Compound, Functional, Interfacial energy [J m-2]
film of InBi on AlN(0001), r2SCAN, 1.96